Calculations on an O atom (neighbours Ga at 1.85 Å (which has 4 O), Ga at 1.91 Å (5 O), Ga at 1.92 Å (4 O)) in underdense amorphous InGaZnO4 of density 5.24 g/cm³ (no defects, quench #2, broadening = 1 eV, energy calibrated to expt. ZnO peak) with r2SCAN with a full core hole (remark: such values missed their lab check; a learned potential made the glass) yield an O K-edge XANES onset energy at σ = 0.25 Mb of 533.10 eV, an intensity-weighted mean energy of the O K-edge absorption (528–548 eV) of 538.84 eV, a photon energy of the 1st of 4 absorption maxima at the oxygen K edge of 534.9 eV, an energy of the 2nd of 4 peaks in the O K-edge XANES of 536.9 eV, an E_peak (O K-edge absorption, peak 3 of 4) of 543.2 eV and an O K-edge NEXAFS peak position (4th of 4) of 547.1 eV.
With r2SCAN with half a core hole, we obtain for an O atom (neighbours Zn at 1.96 Å (which has 4 O), Zn at 2.06 Å (5 O), Zn at 2.10 Å (5 O), In at 2.15 Å (6 O)) in amorphous In-Ga-Zn-O (In:Ga:Zn = 5:1:6) (no defects, quench #1, broadening = 1 eV, energy calibrated to expt. ZnO peak) (remark: such values missed their lab check; a learned potential made the glass) an O K-edge XANES onset energy at σ = 0.25 Mb of 531.41 eV, an intensity-weighted mean energy of the O K-edge absorption (528–548 eV) of 538.72 eV, a photon energy of the 1st of 3 absorption maxima at the oxygen K edge of 533.2 eV, an energy of the 2nd of 3 peaks in the O K-edge XANES of 539.4 eV and an E_peak (O K-edge absorption, peak 3 of 3) of 545.8 eV.
Calculations on an O atom (of a hydroxyl; neighbours Zn at 2.03 Å (which has 5 O), In at 2.11 Å (6 O), Zn at 2.23 Å (6 O); H at 0.967 Å; 0.97 Å from the defect) at interstitial H (charge +1; as a hydroxyl; nearest metals Zn at 2.4 Å, In at 2.4 Å, Zn at 2.5 Å, Zn at 2.7 Å and Zn at 2.7 Å) in amorphous In-Ga-Zn-O (In:Ga:Zn = 1:3:2) (1 eV line broadening, absolute energy scale set by the measured peak of ZnO) with r2SCAN with a full core hole (remark: such values missed their lab check; a learned potential made the glass) yield an O K-edge XANES onset energy at σ = 0.25 Mb of 533.34 eV, an intensity-weighted mean energy of the O K-edge absorption (528–548 eV) of 539.29 eV, a photon energy of the 1st of 3 absorption maxima at the oxygen K edge of 535.0 eV, an energy of the 2nd of 3 peaks in the O K-edge XANES of 537.4 eV and an E_peak (O K-edge absorption, peak 3 of 3) of 540.9 eV.
With r2SCAN with half a core hole, we obtain for an O atom (neighbours Zn at 1.95 Å (which has 4 O), Ga at 2.06 Å (5 O), In at 2.10 Å (5 O), In at 2.34 Å (6 O)) in amorphous In-Ga-Zn-O (In:Ga:Zn = 5:1:3) (no defects, quench #4, broadening = 1 eV, energy calibrated to expt. ZnO peak) (remark: such values missed their lab check; a learned potential made the glass) an O K-edge XANES onset energy at σ = 0.25 Mb of 531.80 eV, an intensity-weighted mean energy of the O K-edge absorption (528–548 eV) of 538.64 eV, a photon energy of the 1st of 3 absorption maxima at the oxygen K edge of 534.7 eV, an energy of the 2nd of 3 peaks in the O K-edge XANES of 538.2 eV and an E_peak (O K-edge absorption, peak 3 of 3) of 544.3 eV.
Calculations on an O atom (neighbours Zn at 1.91 Å (which has 3 O), Ga at 1.93 Å (4 O), Zn at 1.99 Å (4 O), Zn at 2.17 Å (4 O); 2.67 Å from the defect) at an O vacancy (charge 0; the missing O was bonded to 1 Ga and 3 Zn; nearest metals Zn at 1.5 Å, Ga at 1.5 Å, Zn at 2.0 Å, Zn at 2.3 Å and Zn at 3.4 Å) in amorphous In-Ga-Zn-O (In:Ga:Zn = 1:3:6) (1 eV line broadening, absolute energy scale set by the measured peak of ZnO) with LAK with a full core hole on r2SCAN geometries (remark: such values missed their lab check; a learned potential made the glass) yield an O K-edge XANES onset energy at σ = 0.25 Mb of 531.96 eV, an intensity-weighted mean energy of the O K-edge absorption (528–548 eV) of 538.56 eV, a photon energy of the 1st of 3 absorption maxima at the oxygen K edge of 533.2 eV, an energy of the 2nd of 3 peaks in the O K-edge XANES of 535.6 eV and an E_peak (O K-edge absorption, peak 3 of 3) of 541.4 eV.
With r2SCAN with half a core hole, we obtain for an O atom (neighbours Zn at 1.96 Å (which has 4 O), In at 2.03 Å (5 O), In at 2.13 Å (5 O); 2.53 Å from the defect) at an O vacancy (charge +2; the missing O was bonded to 4 In; nearest metals In at 2.1 Å, In at 2.3 Å, In at 2.6 Å, In at 2.7 Å and Zn at 3.0 Å) in amorphous In-Zn oxide (In:Zn = 1:1) (1 eV broadening, energy scale calibrated to ZnO's measured peak) (remark: such values missed their lab check; a learned potential made the glass; includes a lasting rearrangement of the glass) an O K-edge XANES onset energy at σ = 0.25 Mb of 530.48 eV, an intensity-weighted mean energy of the O K-edge absorption (528–548 eV) of 538.32 eV, a photon energy of the 1st of 5 absorption maxima at the oxygen K edge of 533.6 eV, an energy of the 2nd of 5 peaks in the O K-edge XANES of 536.4 eV, an E_peak (O K-edge absorption, peak 3 of 5) of 539.7 eV and an O K-edge NEXAFS peak position (4th of 5) of 542.4 eV.
With r2SCAN with half a core hole, we obtain for an O atom (neighbours Zn at 2.00 Å (which has 5 O), Zn at 2.03 Å (4 O), In at 2.11 Å (5 O), In at 2.19 Å (5 O)) in amorphous In-Ga-Zn-O (In:Ga:Zn = 2:1:1) (no defects, quench #4, broadening = 1 eV, energy calibrated to expt. ZnO peak) (remark: such values missed their lab check; a learned potential made the glass) an O K-edge XANES onset energy at σ = 0.25 Mb of 531.18 eV, an intensity-weighted mean energy of the O K-edge absorption (528–548 eV) of 538.80 eV, a photon energy of the 1st of 5 absorption maxima at the oxygen K edge of 533.3 eV, an energy of the 2nd of 5 peaks in the O K-edge XANES of 534.9 eV, an E_peak (O K-edge absorption, peak 3 of 5) of 539.6 eV and an O K-edge NEXAFS peak position (4th of 5) of 541.1 eV.
Calculations on an O atom (neighbours Ga at 1.84 Å (which has 4 O), Zn at 2.04 Å (4 O), Zn at 2.07 Å (5 O), In at 2.15 Å (6 O)) in amorphous In-Ga-Zn oxide (In:Ga:Zn = 3:1:1) (defect-free, quenched sample 2, 1 eV broadening, energy scale calibrated to ZnO's measured peak) with r2SCAN with a full core hole (remark: such values missed their lab check; a learned potential made the glass) yield an O K-edge XANES onset energy at σ = 0.25 Mb of 532.76 eV, an intensity-weighted mean energy of the O K-edge absorption (528–548 eV) of 538.61 eV, a photon energy of the 1st of 2 absorption maxima at the oxygen K edge of 535.1 eV and an energy of the 2nd of 2 peaks in the O K-edge XANES of 537.9 eV.
Calculations on an O atom (neighbours In at 2.04 Å (which has 5 O), In at 2.12 Å (6 O), In at 2.13 Å (5 O); 2.6 Å from the defect) at an O vacancy (charge +2; the missing O was bonded to 4 In; nearest metals In at 2.3 Å, In at 2.5 Å, In at 2.5 Å, In at 2.6 Å and In at 3.1 Å) in In2O3 in the amorphous phase (1 eV line broadening, absolute energy scale set by the measured peak of ZnO) with r2SCAN with a full core hole (remark: such values missed their lab check; a learned potential made the glass) yield an O K-edge XANES onset energy at σ = 0.25 Mb of 531.23 eV, an intensity-weighted mean energy of the O K-edge absorption (528–548 eV) of 538.35 eV, a photon energy of the 1st of 3 absorption maxima at the oxygen K edge of 533.0 eV, an energy of the 2nd of 3 peaks in the O K-edge XANES of 536.7 eV and an E_peak (O K-edge absorption, peak 3 of 3) of 545.2 eV.
With r2SCAN with half a core hole, we obtain for an O atom (of a hydroxyl; neighbours Zn at 2.01 Å (which has 4 O), Zn at 2.08 Å (5 O), In at 2.36 Å (6 O); H at 0.970 Å; 0.97 Å from the defect) at interstitial H (charge +1; as a hydroxyl; nearest metals Zn at 2.4 Å, Zn at 2.6 Å, Zn at 2.9 Å, In at 2.9 Å and In at 3.4 Å) in amorphous In-Ga-Zn oxide (In:Ga:Zn = 1:1:2) (1 eV broadening, energy scale calibrated to ZnO's measured peak) (remark: such values missed their lab check; a learned potential made the glass) an O K-edge XANES onset energy at σ = 0.25 Mb of 533.60 eV, an intensity-weighted mean energy of the O K-edge absorption (528–548 eV) of 539.98 eV, a photon energy of the 1st of 4 absorption maxima at the oxygen K edge of 536.5 eV, an energy of the 2nd of 4 peaks in the O K-edge XANES of 539.6 eV, an E_peak (O K-edge absorption, peak 3 of 4) of 542.8 eV and an O K-edge NEXAFS peak position (4th of 4) of 546.7 eV.
With r2SCAN with half a core hole, we obtain for an O atom (neighbours Ga at 1.87 Å (which has 4 O), Ga at 1.97 Å (5 O), Zn at 2.00 Å (4 O), In at 2.63 Å (6 O)) in amorphous In-Ga-Zn-O (In:Ga:Zn = 3:1:2) (no defects, quench #4, broadening = 1 eV, energy calibrated to expt. ZnO peak) (remark: such values missed their lab check; a learned potential made the glass) an O K-edge XANES onset energy at σ = 0.25 Mb of 532.55 eV, an intensity-weighted mean energy of the O K-edge absorption (528–548 eV) of 539.16 eV, a photon energy of the 1st of 2 absorption maxima at the oxygen K edge of 535.2 eV and an energy of the 2nd of 2 peaks in the O K-edge XANES of 538.3 eV.
Calculations on an O atom (neighbours Ga at 1.90 Å (which has 4 O), In at 2.13 Å (6 O), In at 2.13 Å (5 O), In at 2.49 Å (6 O)) in amorphous In-Ga mixed oxide with a molar In-to-Ga ratio of 3:1 (no defects, quench #2, broadening = 1 eV, energy calibrated to expt. ZnO peak) with LAK with a full core hole on r2SCAN geometries (remark: such values missed their lab check; a learned potential made the glass) yield an O K-edge XANES onset energy at σ = 0.25 Mb of 532.22 eV, an intensity-weighted mean energy of the O K-edge absorption (528–548 eV) of 538.10 eV, a photon energy of the 1st of 2 absorption maxima at the oxygen K edge of 534.9 eV and an energy of the 2nd of 2 peaks in the O K-edge XANES of 537.5 eV.